## hafnium titanium arsenide (HfTiAs) [#62]
r²SCAN results
Hf-site Vzz: 4.42 ×10²¹ V/m²
EFG asymmetry parameter η at the Hf site: 0.92
unsigned quadrupole coupling constant (QCC) of Hf: 360 MHz
maximum hafnium nuclear quadrupole resonance (NQR) frequency: 70.2 MHz
Ti-site Vzz: -1.73 ×10²¹ V/m²
EFG asymmetry parameter η at the Ti site: 0.58

## K3U2VTe6 [C2/m]
r2SCAN+rVV10 results
net magnetic moment μ: 0.7 μB/atom